With DFT-r2SCAN, we obtain for NaTmGeO4 (Pnma) a frequency of the most intense IR-active phonon of 650 cm-1, an absolute infrared intensity of the most intense band of 524 km/mol, a total infrared intensity of 3902 km/mol and a frequency of the highest polar LO mode of 863 cm-1.